{"formula": "W(100) without adsorbates", "case": "one impact of a neutral 8 eV He atom, incidence along the surface normal, lateral distance 1.87 Å to an W atom at the top and 0.60 Å to an W atom 1.5 Å below the top, slab temperature 0 K", "xc": "PBEsol molecular dynamics", "remark": "not checked against measurements; the slab relaxed to another structure in this functional; one trajectory, not a mean", "outgoing kinetic energy of the scattered helium projectile [eV]": 6.85, "kinetic energy of reflected helium normalised to its impact energy (E/E0) [%]": 85.7}